Within hybrid DFT (HSE06), Ru on Al's site in alpha-Al2O3 (space group R-3c) (charge +1, spin 1, about C1 symmetry, nucleus: Al with 6 O at 1.83 to 2.02 Å, 2.85 Å from the atom with the most spin) (remark: the isotropic part lacks core polarization) is found to have an aluminum-27 A-tensor principal value closest to zero of 6.13 MHz, a principal ²⁷Al hyperfine coupling of second-largest magnitude of 6.28 MHz and a ²⁷Al principal hyperfine constant Aii (largest in magnitude) of 9.11 MHz.